Calculated properties

Calculations on Ge_Al in AlAsGaP [R3m] (1 in 7) with PBEsol yield a substitutional energy of 1.74 eV.
With PBEsol, we obtain for Cl substituting for Se in MnSe [C2/m] (under +2% of biaxial strain in the (11-20) plane, 1 in 18) a substitutional energy of 0.10 eV.
Calculations on Sr_Ba in cubic BaO3Sn (1 in 7) with vdW-DF-C09 (remark: doubtful: it includes the strain energy of another functional's geometry) yield a substitutional energy of 0.28 eV.
With PBEsol, we obtain for Ti_Ga in indium gallium aluminum nitride (InGaAl2N4) [P-42m] (1 in 4) a substitutional energy of -0.63 eV.
Calculations on Cd_In in face-centered cubic In (1 in 27) with LDA yield a substitutional energy of 0.18 eV.
Calculations on Br_Te (site 5 of 7) in Bi2GeSb2Te7 [P3m1] (1 in 21) with rev-vdW-DF2 (remark: doubtful) yield a substitutional energy of -0.36 eV.
Calculations on Ti substituting for Nb (site 2 of 4) in TaNb3Sb4 [Cm] (1 in 12) with PET-MAD-S 1.6+D3(BJ) (machine-learned potential) yield a substitutional energy of -0.68 eV.
With PBE, we obtain for In_Mg in antifluorite Mg2Pb (1 in 16) a substitutional energy of 0.60 eV.
With PBEsol, we obtain for Ti_Ga (site 1 of 4) in indium gallium aluminum phosphide (InGa4AlP6) [P3m1] (1 in 12) a substitutional energy of 0.44 eV.
With PET-MAD-S 1.6 (machine-learned potential), we obtain for S_P (next to 2 P) in mercury phosphide (HgP4) [P21/c] (1 in 24) a substitutional energy of 0.32 eV.
With MACE-MPA-0+D3(BJ) (machine-learned potential), we obtain for P_Te (site 2 of 3) in ordered SbTe0.5Se0.5 [P3m1] (1 in 9) a substitutional energy of 0.69 eV.
Calculations on F_O (next to 2 Ge and 1 Si) in ordered Ge0.5Si0.5O2 [Cmmm] (1 in 16) with r2SCAN yield a substitutional energy of 2.76 eV.